cubic lanthanum oxide (Ia-3), Nb at the La position (NbLa), on the 24d site with 6 O neighbours at a mean 2.45 Å by G₀W₀@r²SCAN + r²SCAN relaxation energies (remark: less sure for a partly filled d or f shell; r2SCAN misplaces the host's 4f levels; the host's gap may be too narrow; a doubtful quasiparticle; not converged with the cell's size; not checked against measurements) => (0/−) charge transition level above the VBM 4.96 eV
β-gallium oxide (C2/m), complex of In at the Ga position and interstitial O (In_Ga–O_i), charge -2, on the O site with 3 Ga at 1.84 to 1.94 Å and the Ga site with 6 O at 1.94 to 2.07 Å, atom: Ga with 5 O at 1.88 to 1.94 Å, 1.9 Å from the defect by HSE06 ΔSCF on r²SCAN geometries (remark: such values missed their lab check, which had only other elements) => Ga 2p BE shift referenced to the same crystallographic site in the pristine host -1.14 eV, Ga 2p core-level binding energy shift relative to the average over Ga sites in the perfect crystal -1.10 eV
the reaction Ru(hfac)2(CO)2* → Ru(hfac)(CO)2* + hfac* on Ru(0001), hfac: hexafluoroacetylacetonate by harmonic transition-state theory on rev-vdW-DF2 (remark: this method missed its lab check on barriers; the saddle is mainly another motion than the bond's breaking) => log10 of the rate constant of the forward reaction in s⁻¹ at 200 °C 2.2, log10 of the rate constant of the forward reaction in s⁻¹ at 300 °C 4.3, log10 of the rate constant of the forward reaction in s⁻¹ at 400 °C 5.8, log10 of the site-normalized backward rate constant in s⁻¹ at unit coverages, 300 °C -11.8, log10 of the reactive sticking probability at 300 °C 0.0
InGaZnO4 with an amorphous structure, O atom (bonded to 3 In and 1 Zn; 2.53 Å from the defect) at an O vacancy with one H 3.4 Å away (charge -1; as H on metal; the missing O was bonded to 3 In and 1 Ga; the metals nearest to the vacant site are Ga at 1.5 Å, Zn at 1.9 Å, Ga at 2.2 Å, Zn at 3.2 Å and Ga at 3.3 Å) by HSE06 on r²SCAN geometries (remark: such values missed their lab check; a learned potential made the glass; metals trap two of the electrons, and in HSE06 such forms are almost never as stable as charge +1) => oxygen-17 quadrupolar coupling C_Q 3.21 MHz